We ran r²SCAN+rVV10 on the reaction Ca-O + H2 → Ca-H + H-O of one molecule with one Ca-O bond in amorphous CaMgSi2O6 (at one 2.31 Å bond picked for a low transition state, with the attacked Ca bonded to 6 O, and the leaving O to 1 Si and 2 Ca at angles of 108° and 132° to the bond) (remark: barely checked against measurements; a learned potential made the glass; other bonds change too; probably about 0.2 eV too low, to judge by coupled cluster on molecules; the search is unsure in glasses with a metal; the attacked bond doesn't fully break) and found that its barrier height ΔE‡ relative to the infinitely separated molecule and glass is 0.88 eV and its barrier height from the molecule's lowest-energy configuration adjacent to the bond is 0.91 eV. When the reaction Mg-O + NH3 → Mg-NH2 + H-O of one molecule with one Mg-O bond in MgSiO$_{3}$ in non-crystalline form (a 1.88-Å bond chosen so that the product is low in energy, with 4 O on the attacked Mg and 1 Si plus 2 Mg on the leaving O at 118° and 119° to the bond) is calculated with PBE0-D3(BJ) on r²SCAN+rVV10 geometries (remark: barely checked against measurements; a learned potential made the glass; other bonds change too; probably about 0.2 eV too low, to judge by coupled cluster on molecules; the search is unsure in glasses with a metal; the attacked bond doesn't fully break), the barrier height ΔE‡ relative to the infinitely separated molecule and glass is 1.05 eV and the barrier height from the molecule's lowest-energy configuration adjacent to the bond is 2.25 eV. When the reaction In-O + H2S → In-SH + H-O of one molecule with one In-O bond in InGaZnO$_{4}$ in non-crystalline form (at one representative 2.19 Å In–O bond, attacked In coordinated by 6 O, leaving O by 4 In at 108°, 112° and 139° to that bond) is calculated with PBE0-D3(BJ) on r²SCAN+rVV10 geometries (remark: barely checked against measurements; a learned potential made the glass; other bonds change too; probably about 0.2 eV too low, to judge by coupled cluster on molecules; the search is unsure in glasses with a metal; the attacked bond doesn't fully break), the barrier height ΔE‡ relative to the infinitely separated molecule and glass is 2.52 eV and the barrier height from the molecule's lowest-energy configuration adjacent to the bond is 0.31 eV. We ran PBE0-D3(BJ) on r²SCAN+rVV10 geometries on the reaction Ge-O + CH3OH → Ge-OCH3 + H-O of one molecule with one Ge-O bond in GeO$_{2}$ in non-crystalline form (for cleavage of one 1.75 Å bond selected for a low transition-state energy, where the attacked Ge has 4 O neighbors and the departing O has 2 Ge neighbors, with an Ge–O–Ge angle of 113°) (remark: barely checked against measurements; a learned potential made the glass; probably about 0.2 eV too low, to judge by coupled cluster on molecules; the attacked bond doesn't fully break) and found that its barrier height ΔE‡ relative to the infinitely separated molecule and glass is -0.07 eV and its barrier height from the molecule's lowest-energy configuration adjacent to the bond is 0.54 eV. We ran rev-vdW-DF2 on r²SCAN+rVV10 geometries on the reaction Ge-Se + CH3OH → Ge-OCH3 + H-Se of one molecule with one Ge-Se bond in amorphous GeSe (at one 2.42 Å bond picked as typical, with the attacked Ge bonded to 3 Se and 1 Ge, and the leaving Se to 2 Ge at an angle of 93° to the bond) (remark: barely checked against measurements; a learned potential made the glass; probably about 0.2 eV too low, to judge by coupled cluster on molecules; leaves out any barrier to the bond's final parting; a higher saddle may lie on the way) and found that its barrier height ΔE‡ relative to the infinitely separated molecule and glass is 2.56 eV and its barrier height from the molecule's lowest-energy configuration adjacent to the bond is 1.50 eV. When the reaction Si-H + H2 → Si-H + H2 of one molecule with one Si-H bond in hydrogenated amorphous silicon carbonitride (SiCN:H) with 21% H (modelled as Si46N32C26H28) (at one 1.46 Å bond picked for a low product, with the attacked Si bonded to 1 H, 2 N and 1 C, and the leaving H to 1 Si) is calculated with PBE0-D3(BJ) on r²SCAN+rVV10 geometries (remark: barely checked against measurements; the glass is a bond-switching model; other bonds change too; this glass's gap and easiest reactions may be those of defects; probably about 0.2 eV too low, to judge by coupled cluster on molecules), the barrier height ΔE‡ relative to the infinitely separated molecule and glass is 2.23 eV and the barrier height from the molecule's lowest-energy configuration adjacent to the bond is 2.40 eV. We ran PBE0-D3(BJ) on r²SCAN+rVV10 geometries on the reaction Ta-O + CH3OH → Ta-OCH3 + H-O of one molecule with one Ta-O bond in Ta$_{2}$O$_{5}$ in non-crystalline form (for one representative 2.11 Å Ta–O bond, attacked Ta coordinated by 6 O, leaving O by 3 Ta, at 104° and 127° to the breaking bond) (remark: barely checked against measurements; a learned potential made the glass; other bonds change too; probably about 0.2 eV too low, to judge by coupled cluster on molecules; the search is unsure in glasses with a metal; the attacked bond doesn't fully break; includes a lasting rearrangement of the glass) and found that its barrier height ΔE‡ relative to the infinitely separated molecule and glass is 2.24 eV. When the reaction Si-O + HBr → Si-Br + H-O of one molecule with one Si-O bond in silicon oxycarbide (amorphous, 9 at% C, 0 at% H, model formula Si$_{42}$C$_{10}$O$_{64}$) (single typical site: bond length 1.67 Å, Si under attack with 3 O and 1 C neighbors, departing O with 2 Si neighbors and a bond angle of 131°) is calculated with PBE0-D3(BJ) on r²SCAN+rVV10 geometries (remark: barely checked against measurements; the glass is a bond-switching model; probably about 0.2 eV too low, to judge by coupled cluster on molecules), the barrier height ΔE‡ relative to the infinitely separated molecule and glass is 1.80 eV and the barrier height from the molecule's lowest-energy configuration adjacent to the bond is 2.36 eV. We ran PBE0-D3(BJ) on r²SCAN+rVV10 geometries on the reaction Si-Si + HCl → Si-Cl + H-Si of one molecule with one Si-Si bond in amorphous SiO_x network with stoichiometry x = 1.75 (represented by Si$_{40}$O$_{70}$) (minimum from a search over such bonds) (remark: barely checked against measurements; the glass is a bond-switching model; probably about 0.2 eV too low, to judge by coupled cluster on molecules) and found that its barrier height ΔE‡ relative to the infinitely separated molecule and glass is 1.10 eV. We ran r²SCAN on r²SCAN+rVV10 geometries on the reaction Nb-O + H2S → Nb-SH + H-O of one molecule with one Nb-O bond in Nb$_{2}$O$_{5}$ in non-crystalline form (one representative site, d(Nb–O) = 1.94 Å, ∠Nb–O–Nb = 166°, attacked Nb bound to 7 O, leaving O to 2 Nb) (remark: barely checked against measurements; a learned potential made the glass; other bonds change too; probably about 0.2 eV too low, to judge by coupled cluster on molecules; the search is unsure in glasses with a metal; the attacked bond doesn't fully break) and found that its barrier height ΔE‡ relative to the infinitely separated molecule and glass is 1.19 eV and its barrier height from the molecule's lowest-energy configuration adjacent to the bond is 0.33 eV. We ran PBE0-D3(BJ) on r²SCAN+rVV10 geometries on the reaction Zn-O + H2 → Zn-H + H-O of one molecule with one Zn-O bond in ZnSnO$_{3}$ in non-crystalline form (on average for 3 bonds taken as representative) (remark: barely checked against measurements; a learned potential made the glass; probably about 0.2 eV too low, to judge by coupled cluster on molecules; the search is unsure in glasses with a metal; reducing the cations instead may be far more favourable; at some sites the attacked bond doesn't fully break; a higher saddle may lie on the way; at some sites a higher saddle may lie on the way; at some sites the energy may include a settling of the glass) and found that its barrier height ΔE‡ relative to the infinitely separated molecule and glass is 1.73 eV. When the reaction Si-Si + HBr → Si-Br + H-Si of one molecule with one Si-Si bond in hydrogenated amorphous silicon carbide (SiC:H) with 42% H (modelled as Si40C44H60) (mean over 3 typical bonds) is calculated with rev-vdW-DF2 on r²SCAN+rVV10 geometries (remark: barely checked against measurements; the glass is a bond-switching model; probably about 0.2 eV too low, to judge by coupled cluster on molecules; many such bonds gave no path), the barrier height ΔE‡ relative to the infinitely separated molecule and glass is 1.74 eV and the barrier height from the molecule's lowest-energy configuration adjacent to the bond is 1.24 eV.